Simulation summary

When hexagonal Al₃AgZr₃Si₂ (space group #189) is calculated with PET-OMat-S (machine-learned potential), the lowest optical phonon at the zone centre (negative if imaginary) is 87.51 cm⁻¹.

When CaCu4P2 (space group R-3m) is calculated with MACE-MPA-0 (machine-learned potential), the lowest optical phonon at the zone centre (negative if imaginary) is 95.10 cm⁻¹.

We ran DFT-PBEsol on NaLi3Se2 (space group P-4m2) and found that its lowest optical phonon at the zone centre (negative if imaginary) is 96.37 cm⁻¹, its mean electronic relative permittivity is 4.275, its long-wavelength refractive index (mean over directions) is 2.068 and its birefringence (extraordinary less ordinary index) is -0.002.

When La3NiAg2 (space group P4/mmm) (on the lattice of Y3NiAg2) is calculated with DFT-PBEsol, the lowest optical phonon at the zone centre (negative if imaginary) is 42.44 cm⁻¹.

We ran DFT-HSE06 on cubic Ru₂Gd (space group #227) (remark: not the ground state) and found that its lowest optical phonon at the zone centre (negative if imaginary) is -81.00 cm⁻¹.

We ran MACE-MPA-0 (machine-learned potential) on tetragonal AgBGeO₄ (space group #82) and found that its lowest optical phonon at the zone centre (negative if imaginary) is 76.38 cm⁻¹.

We ran DFT-PBEsol on cubic CoFeWSi (space group #216) (keeping the NbFeCoSi lattice) and found that its lowest optical phonon at the zone centre (negative if imaginary) is 180.7 cm⁻¹.

We ran DFT-PBEsol on orthorhombic CaO₂ (calcium dioxide) (space group #63) and found that its lowest optical phonon at the zone centre (negative if imaginary) is 27.76 cm⁻¹.

We ran DFT-PBEsol on orthorhombic AlPd₂Mg₂ (space group #71) and found that its lowest optical phonon at the zone centre (negative if imaginary) is 83.51 cm⁻¹, its electron-phonon coupling constant λ is 0.380 and its electrons' mean free path at 300 K is 11.73 nm.

When monoclinic Nb₃TiB₄ (space group #8) is calculated with DFT-r2SCAN, the lowest optical phonon at the zone centre (negative if imaginary) is 230.9 cm⁻¹.

We ran MACE-MPA-0 (machine-learned potential) on trigonal InVSbF₆ (space group #143) and found that its lowest optical phonon at the zone centre (negative if imaginary) is 70.00 cm⁻¹.

We ran DFT-PBEsol on T′-La2CuO4 (space group I4/mmm) (+3% biaxial strain in the (110) plane, other dimensions held) and found that its lowest optical phonon at the zone centre (negative if imaginary) is 97.36 cm⁻¹.

We ran rigid-ion Morse (force field) on ilmenite NiTiO3 (space group R-3) (+4.5% uniaxial strain along [1-100]) (remark: not the ground state) and found that its lowest optical phonon at the zone centre (negative if imaginary) is 136.6 cm⁻¹.

When tetragonal Au₂CuAsS₄ (space group #121) is calculated with DFT-PBEsol, the lowest optical phonon at the zone centre (negative if imaginary) is -28.42 cm⁻¹.

When tetragonal Mg₂GeO₄ (magnesium orthogermanate) (space group #121) is calculated with AM05, the lowest optical phonon at the zone centre (negative if imaginary) is 206.7 cm⁻¹.

We ran DFT-r2SCAN on rhombohedral Cu₂MgSe₂ (space group #166) and found that its lowest optical phonon at the zone centre (negative if imaginary) is 67.81 cm⁻¹.

When Ba2Sc2O5 (space group P4/mmm) (at 9 GPa) is calculated with DFT-HSE06, the lowest optical phonon at the zone centre (negative if imaginary) is 96.09 cm⁻¹.

When AuIn2 (space group Fm-3m) (-0.8% uniaxial strain along [111]) is calculated with DFT-r2SCAN, the lowest optical phonon at the zone centre (negative if imaginary) is 114.8 cm⁻¹.

We ran HSE06+D3(BJ) on rhombohedral ZrTe₂ (zirconium(IV) telluride) (space group #166) and found that its lowest optical phonon at the zone centre (negative if imaginary) is 105.2 cm⁻¹.

We ran DFT-r2SCAN on tetragonal Sn₂CdMgAs₄ (space group #82) and found that its lowest optical phonon at the zone centre (negative if imaginary) is 54.43 cm⁻¹, its mean lattice thermal conductivity at 300 K is 8.492 W/(m K), its lattice thermal conductivity across the c axis at 300 K is 8.392 W/(m K), its lattice thermal conductivity along the c axis at 300 K is 8.692 W/(m K) and its mean lattice thermal conductivity at 300 K with a single isotope of each element is 8.639 W/(m K).

When orthorhombic PtTa (space group #51) is calculated with DFT-r2SCAN, the lowest optical phonon at the zone centre (negative if imaginary) is 56.59 cm⁻¹.

When tetragonal Ir₅ZrP (space group #123) is calculated with PET-MAD-S 1.6 (machine-learned potential), the lowest optical phonon at the zone centre (negative if imaginary) is 89.64 cm⁻¹.

When trigonal MgO (magnesium monoxide) (space group #156) is calculated with SevenNet-0 (machine-learned potential), the lowest optical phonon at the zone centre (negative if imaginary) is 92.67 cm⁻¹.

When MgCd2Zn2O5 (space group R3m) is calculated with SevenNet-l3i5 (machine-learned potential), the lowest optical phonon at the zone centre (negative if imaginary) is 37.56 cm⁻¹.